Computed values

Crystal, Symmetry, System, Functional, Result, experiment
half-Heusler GdPdBi (210) surface, -, -, r²SCAN, surface energy γ 1.1 J m⁻², -
K2Zn2O3, "P21/c, #14", point defect P_i, "the study of a defect (r2SCAN, against HSE06's band edges)", "energy of formation of the defect with the Fermi energy at the gap centre, in the growth limit that favours it 5.91 eV", -
Li2BaSnS4, "I-42m, #121", -, r2SCAN+rVV10, theoretical band gap Eg 2.9 eV, band gap = 3.07 eV (tetragonal)
BaPd2Al3, "Cmcm, #63", -, r2SCAN+rVV10, net magnetization 0.0 μ_B/atom, -
Ba2YMn3O8, P4/mmm, -, r²SCAN, formation energy per atom -2.7 eV per atom, -
BaZnO2, "P3121, #152", point defect Ag_i, r²SCAN, interstitial silver binding energy -2.74 eV; effective volume of one added silver atom 18.4 Å3; M_tot(host cell + one Ag atom) − M_tot(host cell) 0.00 μB, -
La5CuPb3, "P63/mcm, #193", -, r²SCAN, incompressibility 49 GPa, -
Pb2SnO4, P42/mbc, (100) surface, r²SCAN, surface energy γ 0.4 J m⁻², -